We ran r2SCAN meta-GGA on Fe2Al (Pnma) and found that its log moment slope with log volume is 0.81 and its hydrostatic bulk modulus is 141 GPa.
We ran r2SCAN meta-GGA on the Sc-Ru-Ga compound ScRu$_{4}$Ga$_{3}$ (No. 47) and found that its log moment slope with log volume is 3.54 and its hydrostatic bulk modulus is 198 GPa.
When lanthanum manganese rhodium silicide (LaMnRhSi$_{2}$) (No. 119) is calculated with r2SCAN meta-GGA, the log moment slope with log volume is 0.77 and the hydrostatic bulk modulus is 118 GPa.
When the Ti-Ni-Zn compound Ti$_{3}$NiZn$_{2}$ (No. 99) is calculated with r2SCAN meta-GGA, the log moment slope with log volume is 14.0 and the hydrostatic bulk modulus is 133 GPa.
When manganese titanium telluride (MnTiTe$_{3}$) (No. 148) is calculated with r2SCAN+rVV10, the log moment slope with log volume is 0.25 and the hydrostatic bulk modulus is 49.3 GPa.
We ran r2SCAN+rVV10 on the Ca-Y-Rh compound CaYRh (No. 107) and found that its log moment slope with log volume is -1.56 and its hydrostatic bulk modulus is 47.6 GPa.
We ran r2SCAN meta-GGA on the Ti-Mn-Al compound TiMn$_{6}$Al$_{6}$ (No. 44) and found that its log moment slope with log volume is 1.28 and its hydrostatic bulk modulus is 95.1 GPa.
We ran r2SCAN meta-GGA on the La-Rh-Ga compound La$_{5}$Rh$_{2}$Ga (No. 140) and found that its log moment slope with log volume is 2.25 and its hydrostatic bulk modulus is 45.4 GPa.